Computed values

crystal; case; method; remark; result
amorphous SiO2 with an OH coverage of 4.1 nm⁻²; etch step (*O)3Si(OH) + HF(g) + NH3(g) → (*O)3SiF + H2O(g) + NH3(g) (HF replacing OH, with NH3 as the proton's relay), site with one Si atom initially bonded to four O atoms (1.60, 1.63, 1.64, 1.64 Å), 1.45 nm² surface cell; RPBE//r2SCAN+rVV10; "r2SCAN+rVV10 missed its lab check on barriers; a higher saddle may lie on the way; one patch of a glass that a learned potential made; one site of one small amorphous model; the surface is metastable, as it has a lower form"; "activation barrier relative to the adsorbed state 0.97 eV; relative energy of the transition state, with the separated reactants as zero -0.23 eV; barrier for the reverse step, starting from an intermediate 0.04 eV; overall barrier including desorption (largest rise from any state to a later one) 1.23 eV"
otherwise H-covered Si(001)-2×1; "reaction PH2* + H* → PH* + H2(g) (elimination from an adsorbed fragment; the group's H leaves with the other site's H, and its P atom bonds to that site) at the two atoms of one dimer (Si-PH2 and Si-H), 2.36 nm² cell"; r2SCAN+rVV10; "not checked against measurements; a spin crossing wasn't calculated"; "forward reaction barrier, E_a,fwd 2.45 eV; activation energy of the reverse reaction starting from the adsorbed products 1.37 eV"